Simulation summary

LaTiSi3 in P63/mmc was studied in r2SCAN, where its net magnetization equals 0.00 μB/atom.
Within r2SCAN, BaAg2Zn in P4mm is found to have a net magnetization of 0.00 μB/atom.
Within PBE, ScNi2Al in Fm-3m, #225 is found to have a net magnetization of 0.00 μB/atom.
Within r2SCAN, Li2BaAgCuSe3 in Cmcm, #63 is found to have a net magnetization of 0.00 μB/atom.
Within r2SCAN+rVV10, HgIn2S4 in R3m is found to have a net magnetization of 0.00 μB/atom.
BaPbCl2F2 in P4mm was studied in r2SCAN+rVV10, where its net magnetization equals 0.00 μB/atom.
NaTlBi2S4 in P2/m, #10 was studied in r2SCAN+rVV10, where its net magnetization equals 0.00 μB/atom.
Within r2SCAN, SrZnIn in P6_3/mmc, #194 is found to have a net magnetization of 0.00 μB/atom.
Within r2SCAN+rVV10, CsSbF6 in R-3, #148 is found to have a net magnetization of 0.00 μB/atom.
Within r2SCAN, Cs3PO4 in R3 is found to have a net magnetization of 0.00 μB/atom.
PtSn4 in Ccce was studied in r2SCAN, where its net magnetization equals 0.00 μB/atom.
Within r2SCAN, CaZnPF in R-3m, #166 is found to have a net magnetization of 0.00 μB/atom.
Within PBEsol, TeO2 in P-42_1m, #113 is found to have a net magnetization of 0.00 μB/atom.
Within r2SCAN, MgIrH in P4/mmm, #123 is found to have a net magnetization of 0.00 μB/atom.
NaPd3Sb2 in P6mm, #183 was studied in r2SCAN, where its net magnetization equals 0.00 μB/atom.
Within r2SCAN+D4, SiHClF6 in P1, #1 is found to have a net magnetization of 0.00 μB/atom.